Calculated properties

compound	symmetry	system	method	remark	result
4H-SiC	P63mc	Mo on Si's site, 4H polytype, quasi-cubic (k) Si site, charge +2, no free-carrier scattering, 1e20 defects/cm³, averaged over directions	HSE06 (partly with r2SCAN force constants) + T-matrix and Boltzmann transport	the same calculation in r2SCAN missed its lab check on dopants that give free carriers; the defect's scattering is probably a little low; from a small supercell, whose images affect the defect strongly	lattice thermal conductivity reduction at 300 K 63 %; additional thermal resistivity at 300 K 3.6 m K/kW
hexagonal Zr3Cu4Si2	P-62m	geometry optimized at the r²SCAN level	r2SCAN + Boltzmann transport with a constant mean free path	this method missed its lab check	apparent carrier concentration from the magnitude of the mean Hall coefficient at 295 K 0.880 ×10²² cm⁻³; μH/λ at 295 K (mean free path λ in nm) 2.28 cm2/V·s
hexagonal Os	P63/mmc	unsupported (0001) film with a thickness of 1.73 nm, made, 8-layer slab at 300 K, current in the [1-100] direction	DFT-r2SCAN	not checked against measurements	G_ball/W 29.4 G₀/nm; area-specific ballistic conductance G_bal/A 1.32 ×10¹⁵ S/m²; Sharvin conductance per unit area relative to the bulk value 1.17; ratio of electrical conductivity to that of the bulk for a common constant relaxation time 1.01
monoclinic ZrO2	-	Rh_{Zr}, spin-polarized, total moment 1 μB at charge state -2 and 0 μB at charge state -3	DFT-HSE06	one charge is never the lowest (negative U); such barriers missed their lab check, and real ones can be far lower	electron capture barrier Eb (classical, CCD, initial charge state q = -2) 0.06 eV; Marcus electron-capture barrier, q = -2 0.04 eV
isolated neutral C–Sc atom pair	-	lowest electronic state found, classical scattering, repulsive part of the potential, vs. center-of-mass energy	scalar-relativistic MP2	not checked against measurements	momentum-transport cross section for collisions at 100 eV 1.92 Å²; momentum-transport cross section for collisions at 300 eV 1.11 Å²; momentum-transport cross section for collisions at 1000 eV 0.469 Å²; momentum-transport cross section for collisions at 3000 eV 0.184 Å²
orthorhombic NiSi	Pnma	sulfur trapped by the silicon vacancy, S coordinated by 6 Ni and 2 Si, vacancy formation energy included, S referenced to S2 gas and removed Si to elemental Si	DFT-r2SCAN	not checked against measurements	solution energy E_sol excluding zero-point energy 0.49 eV; solution energy E_sol including zero-point energy 0.52 eV
AlCl3 adsorbed on chlorinated rutile TiO2(110), with 2.6 terminal Cl and 2.6 bridging Cl per nm²	-	coverage 0.87 per nm², intact	r2SCAN+rVV10 in VASP	not checked against measurements; depends on the slab's thickness	adsorption energy relative to ½ Al2Cl6 -1.06 eV
restructured a-Si3N4 with NH2 and NH groups after adsorption of 5.2 HF molecules per nm²	-	removal of one surface atom as SiF4(g), 1.16 nm^2 surface supercell	HSE06//r2SCAN+rVV10	not checked against measurements; a rebuilt layer, which a real surface needn't reach; an upper bound; one patch of a glass that a learned potential made	minimum removal energy over the sites sampled, any ligands coming from the surface 6.56 eV
amorphous SiO2 with 4.1×10¹⁴ OH/cm²	-	reaction [C11H19O2]* + Ru(tmm)(CO)3 → [C11H19O2]Ru(tmm)(CO)2* + CO (Ru(tmm)(CO)3 = tricarbonyl(trimethylenemethane)ruthenium) at a full inhibitor layer of 2,2,6,6-tetramethyl-3,5-heptanedione (enol) (bound by Hthd + OH* → C11H19O2* + H2O; 1.4 per nm²), less one molecule per cell,, in-plane cell area 1.45 nm², pressure of the gas 10 Pa	transition-state theory on ωB97M-V//r2SCAN+rVV10	not checked against measurements; from a constrained structure, not a true saddle; one patch of a glass that a learned potential made; the final products' energy is unknown; the slab has a lower form; with estimated vibrations	log10 of the site-normalised net rate (s⁻¹) at 150 °C, parallel reactions not considered -42.0; log10 of the site-normalised net rate (s⁻¹) at 250 °C, parallel reactions not considered -34.3; log10 of the site-normalised net rate (s⁻¹) at 350 °C, parallel reactions not considered -29.0
an isolated pair of neutral C and O atoms	-	lowest electronic state found, classical scattering by the repulsive part of the potential, by centre-of-mass energy	scalar-relativistic LDA	not checked against measurements	momentum-transport cross section for collisions at 100 eV 1.09 Å²; momentum-transport cross section for collisions at 300 eV 0.617 Å²; momentum-transport cross section for collisions at 1000 eV 0.228 Å²; momentum-transport cross section for collisions at 3000 eV 0.0755 Å²
F adsorbed on free-standing single-layer h-BN	-	-	dielectric-dependent range-separated hybrid r2SCAN	depends on the cell's size; the conduction band edge is a weakly bound state; such values missed their lab check	(0/+) defect level below the bottom of the conduction band 7.52 eV
hcp Ru	P63/mmc	W on Ru's site	RPBE	the same calculation in PBEsol missed its lab check	lowest principal elastic dipole moment (positive sign: defect expands the lattice) 4.0 eV; intermediate eigenvalue of the elastic dipole tensor (positive for lattice expansion) 4.0 eV; elastic dipole tensor, max. principal value (> 0 for expansion) 5.0 eV
Sn at the Σ3 (110) twist grain boundary in bcc Mo	-	substituting for Mo, 4.75 solute atoms per nm²	PBEsol + Landauer transport	the same calculation in r2SCAN missed its lab check on pure metals' clean boundaries; may not be converged	added area-specific resistance vs. the undoped boundary 0.597 fΩ m²; Sharvin-corrected specific resistance 1.34 fΩ m²; average reflection probability R 61.6 %; area-normalised Landauer conductance, G/A 0.4603 ×10¹⁵ S/m²
tetragonal Ta	P42/mnm	copper interstitial migration	DFT-r2SCAN	-	Bader atomic charge of copper in the transition-state configuration -1.17 e; transition-state copper magnetic moment 0.0 Bohr magnetons; relaxation volume at the saddle point 16.8 Å3; nearest copper-tantalum distance at the transition state 2.27 angstrom
CdI2-type HfS2	-	Sn_{S}	DFT-HSE06	a charge may not be stable	(−/0) defect level above the top of the valence band 1.77 eV; (−/0) defect level below the bottom of the conduction band 0.06 eV
surface reaction NCCHO_ads → HCO_ads + CN_ads over Cu(111)	-	-	rev-vdW-DF2	-	TS bond distance of the cleaving C–C bond 1.92 angstrom; magnitude of the imaginary frequency at the transition state in the rigid-slab approximation 402 cm-1; net Bader charge of the adsorbate at the transition state -0.87 e; zero-point vibrational energy correction to the forward reaction barrier -0.06 eV
hexagonal ZnO	P63mc	nitrogen on the oxygen site at the (10-10) inversion domain boundary (IDB*), charge state -1	DFT-r2SCAN	-	net atomic charge of N from Bader analysis, site nearest the fault plane -1.54 e; d_min(N–X) at the site nearest the fault plane, X = any neighboring atom 1.896 angstrom; Bader charge of N far from the fault -1.53 e; N nearest-neighbour distance far from the fault plane 1.906 angstrom
clean amorphous InGaZnO4 surface	-	Al atom (in C4H10Al; bonded to 2 C, and to 2 O of the surface) of reacted AlEt3 (split into C4H10Al (on O) and C2H5 (on Ga)), surface coverage 0.86 nm⁻²	PBEsol ΔSCF on r2SCAN+rVV10 geometries	its lab check passed, but had no case like this; one small patch, and a learned potential made the glass; its calibration, in a metal, may not carry over; other products may be lower	Al 2p3/2 core-electron binding energy (CEBE) from the adsorbate-free substrate's vacuum level on a scale anchored to one measured line 78.06 eV
(111) face of silicon capped with hydrogen atoms	-	reaction Si3H8(g) + H* → SiH3* + Si2H6(g) (exchange with a surface group; the molecule's Si atom gives one of its own H atoms to the leaving group, and takes the surface's) at a surface Si atom, periodic surface cell, 1.15 nm²	ωB97M-V//r2SCAN+rVV10 with a CCSD(T) cluster correction	not checked against measurements	adsorption energy before reaction (negative if bound) -0.39 eV; reaction energy from separated reactants to separated products -0.30 eV; energy change from separated reactants to products still adsorbed on the surface -0.63 eV; desorption energy of the gas-phase product 0.32 eV
gas-phase reaction Si(CH3)2(N(CH3)2)2 + cyclo[OSiH2OSiH2] → Si(CH3)2(N(CH3)2)(OSiH2OSiH2N(CH3)2)	-	second reactant: a molecular model of a siloxane ring of two Si; surface modeled: silica	ωB97M-V//ωB97X-D3(BJ)	-	Eckart κ(T) for the highest transition state at T = 100 °C 1; Eckart κ(T) for the highest transition state at T = 200 °C 1; Eckart κ(T) for the highest transition state at T = 300 °C 1; Eckart κ(T) for the highest transition state at T = 400 °C 1
Si2N2O glass	-	one He atom, bottleneck geometry for a single cell: centre to nearest atom of the empty glass 1.91 Å, ring composition 7 Si, 6 N and 1 O, shortest guest–glass separation He···O 2.04 Å	r2SCAN+rVV10	a learned potential made the glass	length of the diffusive jump over the energy barrier 2.6 angstrom; largest net host-atom displacement for the hop across the barrier 0.0 angstrom; diffusion barrier of that individual hop from its less stable site, with coarser settings 0.30 eV; energy barrier for that single jump from its lower-energy side at coarser settings 0.63 eV
gas-phase ion-pair formation e⁻ + tBu → CMe2⁺ + CH3⁻ + e⁻	-	parent molecule: tert-butyl radical	B2GP-PLYP-D3(BJ)//ωB97X-D3(BJ)	not checked against measurements	0 K thermochemical limit for the reaction 11.51 eV
Pca2₁ ZrO2 with 6.25% Er on cation sites, compensated by vacancies on 1.56% of O sites	-	(111) thin film under 0% epitaxial strain, equal biaxial, one Zr30Er2O63 SQS supercell, single-domain, Cartesian 1 along the longest lattice vector of the polar cell, 3 along +P with fluorite as the zero of polarization	DFT (LDA)	not checked against measurements	e33 piezoelectric coefficient -1.53 C m⁻²; e31 piezoelectric coefficient -0.68 C m⁻²; e32 piezoelectric coefficient -1.58 C m⁻²; e15 piezoelectric coefficient -0.07 C m⁻²; e24 piezoelectric coefficient 0.79 C m⁻²
Td-WTe2	-	r2SCAN-relaxed structure, a < b < c	DFT-PBEsol	without dispersion, so weakly bound layers or chains may lie too far apart; its Fermi surface is small, so slight doping could change this greatly	areal ballistic conductance for transport normal to the (111) plane 0.0528 ×10¹⁵ S/m²
gaseous MoClBr	-	name: bromochloromolybdenum	binary-encounter-Bethe (BEB) theory on Hartree-Fock orbitals with an ωB97M-V threshold	not checked against measurements; Hartree-Fock's electronic state may differ from DFT's	total electron ionization (EI) cross-section maximum 11.9 Å²; electron impact energy at maximum σ_ion 67 eV
conversion of adsorbed Mo(NH)Br3 to adsorbed Mo(HBr)NBr2 on Mo/N-terminated β-Mo2N(001)	-	-	r2SCAN+rVV10//rev-vdW-DF2	the same calculation in rev-vdW-DF2 missed its lab check; the program warned about an electronic state	forward barrier Ea,fwd, referenced to the adsorbed reactant 2.84 eV
In-Zn-O in the amorphous phase (In:Zn at. ratio 2:1)	-	In atom (neighbours O at 2.05, 2.08, 2.16, 2.17 and 2.28 Å; nearest metal Zn at 3.07 Å; 2.37 Å from the defect) at interstitial H (charge +1; as a hydroxyl; nearest metals In at 2.4 Å, In at 2.7 Å, In at 2.8 Å, In at 2.9 Å and In at 3.3 Å)	DFT-r2SCAN	not checked against measurements; a learned potential made the glass; without the cell's charged background, about 0.2 eV higher per unit of positive charge; with the core hole its sign may differ	initial-state In 1s core-level binding energy shift relative to the In average in the defect-free film 0.22 eV; In 1s binding energy shift in the initial-state approximation, relative to the same atom without the defect 0.48 eV
rhombohedral Sb2Te3	-	Ru_{Sb}, optimal growth conditions for doping, Ru at -0.92 eV and Sb at -0.09 eV on a chemical-potential scale where the pure elements are 0	r2SCAN+rVV10 with HSE06 band edges + a hydrogenic model with r2SCAN's band mass	an unsure finite-size correction; not checked against measurements	charge-state 0 formation energy (EF at the VB maximum) 1.41 eV
rutile TiO2 with 1 Sn for Ti in 8 formula units	-	(101) film clamped to the lattice of SnO2, space group P1, the ideal rutile cell's axes, single domain at 0 K and fixed strain	DFT-PBEsol	the same calculation in r2SCAN+rVV10 missed its lab check; for one orientation of the dopants; the cell is polar, so this may be a frozen ferroelectric's response; undoped rutile TiO2 comes out much too soft	Tr(ε_static)/3 78.6; out-of-plane ε(0) 104; static dielectric constant ε0 in the a direction 59.8; total (electronic + ionic) dielectric constant along b 56.2; static permittivity εc 120
Si–N bond cleavage in Si(NH2)3-N(CH3)2 (a cluster model of SiCN) by F⁻ in aqueous solution	-	extra explicit waters: 3, etchant: 1 M, mechanism: associative	LC-ωPBE-D3(BJ)/SMD//B3LYP-D4	this method missed its lab check	G_rel of the reactant complex (RC) at 25 °C, with the infinitely separated reactants set to zero 32.0 kJ mol⁻¹; first transition-state free energy referenced to the reactants at infinite separation (silicon–fluorine bond formation, 25 °C) 77.1 kJ mol⁻¹; ΔG for forming the first intermediate, an adduct, from the separate reactants at 25 °C 62.0 kJ mol⁻¹; Gibbs energy ΔG of the 2nd intermediate (addition complex) relative to the infinitely separated reactants at 25 °C 38.6 kJ mol⁻¹; Gibbs energy ΔG of the Si–N bond-breaking transition state TS3 at 25 °C referenced to infinitely separated reactants 60.6 kJ mol⁻¹; free energy of the product complex with respect to the isolated reactants at 25 °C 1.9 kJ mol⁻¹
In-Zn-O in the amorphous phase (In:Zn at. ratio 1:3)	-	O atom (bonded to 1 In and 3 Zn; 3.76 Å from the defect) at an O vacancy (charge +2; the missing O was bonded to 2 In and 2 Zn; nearest metals Zn at 1.8 Å, Zn at 2.4 Å, In at 2.6 Å, Zn at 2.6 Å and In at 2.7 Å)	DFT-r2SCAN	such values missed their lab check; a learned potential made the glass	oxygen-17 quadrupolar coupling C_Q -2.16 MHz; η (EFG) 0.39
C40 VSi2	P6222	-	DFT-r2SCAN	not checked against measurements	V p-state weight in the summed PDOS at EF 1 %; percentage V d character of the projected density of states at the Fermi level 82 %; Si-s fraction of the projected DOS at the Fermi energy 1 %; Si p-state weight in the summed PDOS at EF 13 %; percentage Si d character of the projected density of states at the Fermi level 3 %